Simulation summary

## non-crystalline In–Ga–Zn oxide with [In]:[Ga]:[Zn] = 2:3:1, O atom (neighbours Ga at 2.02 Å (which has 5 O), In at 2.11 Å (4 O), In at 2.14 Å (5 O); 2.54 Å from the defect) at an O vacancy (charge 0; the missing O was bonded to 2 In and 2 Ga; nearest metals Ga at 1.6 Å, In at 2.0 Å, In at 2.2 Å, Ga at 2.2 Å and Zn at 3.5 Å)
r2SCAN with a full core hole results
remark: such values missed their lab check; a learned potential made the glass
shift of the onset of the O K-edge absorption (relative to the same atom without the defect): -0.22 eV
shift of the centroid of the O K-edge absorption (relative to the same atom without the defect): -0.01 eV